Simulation summary

harmonic transition-state theory on RPBE//rev-vdW-DF2 run on ring-to-chain isomerization of adsorbed C6 on Mo(110), chain-C6: a chain of bare carbon atoms, ring-C6: a ring of bare carbon atoms (remark: the saddle has no imaginary mode on a rigid slab; the barrier may be too low, as DFT didn't follow the whole path) finished: log₁₀ of the forward rate constant kf (s⁻¹) at 200 °C = 5.7, log₁₀ of the forward rate constant kf (s⁻¹) at 300 °C = 7.1, log₁₀ of the forward rate constant kf (s⁻¹) at 400 °C = 8.0, base-10 logarithm of the reverse reaction rate constant in s⁻¹ at 300 °C = -3.7
harmonic transition-state theory on optB88-vdW//rev-vdW-DF2 run on N2H4* + O* → NH2NH* + OH* on Ru(0001) (5.9 O/nm² precoverage), in-plane cell area 1.02 nm² (remark: the same calculation in rev-vdW-DF2 missed its lab check on clean surfaces' barriers; a lower minimum lies just before the saddle) finished: lg(kf/s⁻¹) at 200 °C, site-normalised, unit coverages = 10.0, lg(kf/s⁻¹) at 300 °C, site-normalised, unit coverages = 10.3, lg(kf/s⁻¹) at 400 °C, site-normalised, unit coverages = 10.6
harmonic transition-state theory on optB88-vdW//rev-vdW-DF2 run on H-transfer step from adsorbed H2O to the Rh(111) surface, H2O* → OH* + H* (remark: the same calculation in rev-vdW-DF2 missed its lab check on barriers) finished: log₁₀ of the forward rate constant kf (s⁻¹) at 200 °C = 4.1, log₁₀ of the forward rate constant kf (s⁻¹) at 300 °C = 5.5, log₁₀ of the forward rate constant kf (s⁻¹) at 400 °C = 6.5, log10 of the backward rate constant in site⁻¹ s⁻¹ at 300 °C and unit coverages = 5.8, log10 γ at 300 °C, γ = reaction probability per gas-surface collision = -5.2
harmonic transition-state theory on rev-vdW-DF2 run on SiHBr2* → SiHBr* + Br* on the Si-terminated tetragonal WSi2(112) surface (remark: this method missed its lab check on barriers; no saddle, as the path falls straight to the products) finished: log₁₀ of the forward rate constant kf (s⁻¹) at 200 °C = 13.0, log₁₀ of the forward rate constant kf (s⁻¹) at 300 °C = 13.1, log₁₀ of the forward rate constant kf (s⁻¹) at 400 °C = 13.1
harmonic transition-state theory on optB88-vdW//rev-vdW-DF2 run on the reaction cyclo[CH(SiCl2)CHCHCHCH]* → (Cp)* + SiCl2* on Si-terminated C54-TiSi2(111) (remark: the same calculation in rev-vdW-DF2 missed its lab check on barriers) finished: log₁₀ of the forward rate constant kf (s⁻¹) at 200 °C = 8.7, log₁₀ of the forward rate constant kf (s⁻¹) at 300 °C = 9.3, log₁₀ of the forward rate constant kf (s⁻¹) at 400 °C = 9.8
harmonic transition-state theory on RPBE//rev-vdW-DF2 run on surface reaction H2_ads → 2 H_ads at the Al/Ni-terminated (110) surface of NiAl (remark: DFT didn't follow the whole path) finished: log₁₀ of the forward rate constant kf (s⁻¹) at 200 °C = 6.9, log₁₀ of the forward rate constant kf (s⁻¹) at 300 °C = 7.5, log₁₀ of the forward rate constant kf (s⁻¹) at 400 °C = 7.9, log10 of the backward rate constant in site⁻¹ s⁻¹ at 300 °C and unit coverages = 7.3, log10 γ at 300 °C, γ = reaction probability per gas-surface collision = -4.6
harmonic transition-state theory on RPBE//rev-vdW-DF2 run on cyclo[C(CHC)CCHCHCH]* + O* → cyclo[C(CHC)CCCHCH]* + OH* on Ir(111) finished: lg(kf/s⁻¹) at 200 °C, site-normalised, unit coverages = 0.3, lg(kf/s⁻¹) at 300 °C, site-normalised, unit coverages = 2.7, lg(kf/s⁻¹) at 400 °C, site-normalised, unit coverages = 4.4, log10 of the backward rate constant in site⁻¹ s⁻¹ at 300 °C and unit coverages = 3.8
harmonic transition-state theory on r2SCAN+rVV10//rev-vdW-DF2 run on elementary step SiClCH3* → SiCH3* + Cl* on the Ru/Si-terminated (110) surface of RuSi in the CsCl structure type (remark: the same calculation in rev-vdW-DF2 missed its lab check on barriers) finished: log₁₀ of the forward rate constant kf (s⁻¹) at 200 °C = 7.6, log₁₀ of the forward rate constant kf (s⁻¹) at 300 °C = 8.4, log₁₀ of the forward rate constant kf (s⁻¹) at 400 °C = 9.1, log10 of the backward rate constant in site⁻¹ s⁻¹ at 300 °C and unit coverages = 11.3
harmonic transition-state theory on RPBE//rev-vdW-DF2 run on reaction N2* → 2 N* on Al-terminated γ-TiAl(110) finished: log₁₀ of the forward rate constant kf (s⁻¹) at 200 °C = 10.5, log₁₀ of the forward rate constant kf (s⁻¹) at 300 °C = 10.9, log₁₀ of the forward rate constant kf (s⁻¹) at 400 °C = 11.2, log10 of the backward rate constant in site⁻¹ s⁻¹ at 300 °C and unit coverages = -13.5, log10 γ at 300 °C, γ = reaction probability per gas-surface collision = -3.7
harmonic transition-state theory on optB88-vdW//rev-vdW-DF2 run on formation of Al(N(CH3)2)3F* and TiF3* from Al(N(CH3)2)3* and TiF4* on the Al termination of Al3Ti(110) (remark: the same calculation in rev-vdW-DF2 missed its lab check on barriers; only an estimate, as no saddle converged) finished: lg(kf/s⁻¹) at 200 °C, site-normalised, unit coverages = -0.5, lg(kf/s⁻¹) at 300 °C, site-normalised, unit coverages = 2.0, lg(kf/s⁻¹) at 400 °C, site-normalised, unit coverages = 3.7, log10 of the backward rate constant in site⁻¹ s⁻¹ at 300 °C and unit coverages = 9.2
harmonic transition-state theory on rev-vdW-DF2 run on the reaction MoF3* → MoF2* + F* on Si-terminated Mo3Si(110) (remark: this method missed its lab check on barriers; further bonds break past the saddle) finished: log₁₀ of the forward rate constant kf (s⁻¹) at 200 °C = 12.7, log₁₀ of the forward rate constant kf (s⁻¹) at 300 °C = 12.9, log₁₀ of the forward rate constant kf (s⁻¹) at 400 °C = 13.0, log10 of the backward rate constant in site⁻¹ s⁻¹ at 300 °C and unit coverages = 11.0
harmonic transition-state theory on optB88-vdW//rev-vdW-DF2 run on step in which adsorbed Ta(CH3)3Cl2 and adsorbed AlCl2 react to give adsorbed Ta(CH3)3Cl and adsorbed AlCl3 on Al-terminated Al3Ta(110) (remark: the same calculation in rev-vdW-DF2 missed its lab check on barriers; an adsorbed state has a lower form, perhaps behind a barrier; the barrier may be too low, as DFT didn't follow the whole path; no saddle, as the path falls straight to the products) finished: lg(kf/s⁻¹) at 200 °C, site-normalised, unit coverages = 7.0, lg(kf/s⁻¹) at 300 °C, site-normalised, unit coverages = 7.5, lg(kf/s⁻¹) at 400 °C, site-normalised, unit coverages = 7.9
harmonic transition-state theory on rev-vdW-DF2 run on elementary step CH2CNHCH* → CH2CNHC* + H* at the Co/Si-terminated (100) surface of CoSi (remark: this method missed its lab check on barriers) finished: log₁₀ of the forward rate constant kf (s⁻¹) at 200 °C = 5.2, log₁₀ of the forward rate constant kf (s⁻¹) at 300 °C = 6.5, log₁₀ of the forward rate constant kf (s⁻¹) at 400 °C = 7.5, log10 of the backward rate constant in site⁻¹ s⁻¹ at 300 °C and unit coverages = 11.0
harmonic transition-state theory on rev-vdW-DF2 run on reaction Ir(acac)(CO)2* → Ir(CO)2* + acac* on Al/Ir-terminated IrAl(110), acac: acetylacetonate (remark: this method missed its lab check on barriers; DFT didn't follow the whole path) finished: log₁₀ of the forward rate constant kf (s⁻¹) at 200 °C = 1.7, log₁₀ of the forward rate constant kf (s⁻¹) at 300 °C = 3.4, log₁₀ of the forward rate constant kf (s⁻¹) at 400 °C = 4.6, log10 of the backward rate constant in site⁻¹ s⁻¹ at 300 °C and unit coverages = -1.2, log10 γ at 300 °C, γ = reaction probability per gas-surface collision = 0.0
harmonic transition-state theory on optB88-vdW//rev-vdW-DF2 run on loss of one B atom from adsorbed BBB to the surface, forming B2* and B*, on Si-terminated NbSi2(10-12) (remark: the same calculation in rev-vdW-DF2 missed its lab check on barriers; the surface itself rearranges; the saddle has no imaginary mode on a rigid slab) finished: log₁₀ of the forward rate constant kf (s⁻¹) at 200 °C = 9.4, log₁₀ of the forward rate constant kf (s⁻¹) at 300 °C = 10.0, log₁₀ of the forward rate constant kf (s⁻¹) at 400 °C = 10.4
harmonic transition-state theory on RPBE//rev-vdW-DF2 run on cyclo[CCHCHCHCHCH]* + O* → cyclo[CCHCHCCHCH]* + OH* on W(110) finished: lg(kf/s⁻¹) at 200 °C, site-normalised, unit coverages = -3.8, lg(kf/s⁻¹) at 300 °C, site-normalised, unit coverages = -0.9, lg(kf/s⁻¹) at 400 °C, site-normalised, unit coverages = 1.1, log10 of the backward rate constant in site⁻¹ s⁻¹ at 300 °C and unit coverages = 9.7
harmonic transition-state theory on optB88-vdW//rev-vdW-DF2 run on H-transfer step from adsorbed CH3CH2CH2C to the Ni(111) surface, CH3CH2CH2C* → CH3CH2CHC* + H* (remark: the same calculation in rev-vdW-DF2 missed its lab check on barriers) finished: log₁₀ of the forward rate constant kf (s⁻¹) at 200 °C = 5.2, log₁₀ of the forward rate constant kf (s⁻¹) at 300 °C = 6.5, log₁₀ of the forward rate constant kf (s⁻¹) at 400 °C = 7.5, log10 of the backward rate constant in site⁻¹ s⁻¹ at 300 °C and unit coverages = 6.6
harmonic transition-state theory on r2SCAN+rVV10//rev-vdW-DF2 run on CH3C(CH2)(CH3)N* dissociation to CH3C(CH)(CH3)N* + H* over the hexagonal MoSi2(10-11) surface with Si termination (remark: the same calculation in rev-vdW-DF2 missed its lab check on barriers) finished: log₁₀ of the forward rate constant kf (s⁻¹) at 200 °C = 3.0, log₁₀ of the forward rate constant kf (s⁻¹) at 300 °C = 4.8, log₁₀ of the forward rate constant kf (s⁻¹) at 400 °C = 6.0, log10 of the backward rate constant in site⁻¹ s⁻¹ at 300 °C and unit coverages = 0.3
harmonic transition-state theory on r2SCAN+rVV10//rev-vdW-DF2 run on bond cleavage in Mo(NH)F5* yielding Mo(NH)F4* and F* on the Mo/N-terminated (001) facet of β-phase Mo2N (remark: the same calculation in rev-vdW-DF2 missed its lab check on barriers; may include the slab's own magnetism) finished: log₁₀ of the forward rate constant kf (s⁻¹) at 200 °C = 7.7, log₁₀ of the forward rate constant kf (s⁻¹) at 300 °C = 8.5, log₁₀ of the forward rate constant kf (s⁻¹) at 400 °C = 8.9
harmonic transition-state theory on rev-vdW-DF2 run on dissociation of CH3CH2CH3* into CH3CH2CH2* and H* on the Si-terminated TiSi(210) surface (lattice parameters b < c < a) (remark: this method missed its lab check on barriers) finished: log₁₀ of the forward rate constant kf (s⁻¹) at 200 °C = 2.1, log₁₀ of the forward rate constant kf (s⁻¹) at 300 °C = 3.8, log₁₀ of the forward rate constant kf (s⁻¹) at 400 °C = 5.0, log10 of the backward rate constant in site⁻¹ s⁻¹ at 300 °C and unit coverages = 7.8, log10 γ at 300 °C, γ = reaction probability per gas-surface collision = -8.2
harmonic transition-state theory on r2SCAN+rVV10//rev-vdW-DF2 run on reaction dmap* → CH3N(CH3)CH2C(CH3)O* + H* on Cu(111), dmap: 1-dimethylamino-2-propoxide (remark: the same calculation in rev-vdW-DF2 missed its lab check on barriers) finished: log₁₀ of the forward rate constant kf (s⁻¹) at 200 °C = 1.7, log₁₀ of the forward rate constant kf (s⁻¹) at 300 °C = 3.8, log₁₀ of the forward rate constant kf (s⁻¹) at 400 °C = 5.3, log10 of the backward rate constant in site⁻¹ s⁻¹ at 300 °C and unit coverages = 8.0
harmonic transition-state theory on r2SCAN+rVV10//rev-vdW-DF2 run on Ir(CH2CHCH2)(CO)3* → Ir(CH2CHCH2)(CO)2* + CO* on Si-terminated IrSi(011) (b < a < c) (remark: the same calculation in rev-vdW-DF2 missed its lab check on barriers) finished: log₁₀ of the forward rate constant kf (s⁻¹) at 200 °C = 10.8, log₁₀ of the forward rate constant kf (s⁻¹) at 300 °C = 11.4, log₁₀ of the forward rate constant kf (s⁻¹) at 400 °C = 11.8, log10 of the backward rate constant in site⁻¹ s⁻¹ at 300 °C and unit coverages = 5.1, log10 γ at 300 °C, γ = reaction probability per gas-surface collision = 0.0